| compound | case | theory | remark | A_iso(²⁹Si) [MHz] | axial component b of the ²⁹Si hyperfine tensor (A∥ = a + 2b) [MHz] |
|---|---|---|---|---|---|
| diamond cubic elemental silicon | substitutional zinc, charge -1, spin 1/2, about Cs symmetry, nucleus: Si with 4 Si at 2.35 to 2.36 Å, 5.98 Å from the atom with the most spin | DD-PBE0 on HSE06 geometries | the isotropic part lacks core polarization | -7.80 | -3.42 |